Calculated properties

According to GGA-PBE, Hg5MgS3Se3 (space group P3m1) has an average volume per atom of 28.2 Å³/atom.
At the GGA-PBEsol level, AlIn3N4 (space group P3m1) shows a polycrystalline shear modulus in the Voigt-Reuss-Hill approximation of 61.12 GPa, a Young's modulus E in the Hill approximation of 161.2 GPa, a c11 of 229.6 GPa, a c12 of 107.3 GPa and a c13 of 96.30 GPa.
At the PET-OMat-S (machine-learned potential) level, Mg4CaBaSb4 (space group P2/m) (remark: without LO-TO splitting) shows an ω_max(Γ) of 256 cm^-1.
At the GGA-PBEsol level, Mo3WSe8 (space group Imm2) shows a calculated E_g (direct) of 1.235 eV.
At the GGA-PBEsol level, RuTiPb2O6 (space group P4/mmm) (remark: doubtful) shows a net magnetic moment μ of 0.02 μB per atom.
According to r2SCAN meta-GGA, Sr2RuNbO6 (space group I4/m) (+0.75% biaxial strain in the (001) plane) has a calculated band gap E_g of 0.00 eV.
According to WC, 3C-SiC (space group F-43m) (remark: doubtful: it includes the strain energy of another functional's geometry) has a relative energy E_rel (reference: R3m structure) of 0.91 meV/atom.
According to PBE+D3(BJ), TiW3S4Se4 (space group P-6m2) has an average volume per atom of 18.8 Å³/atom.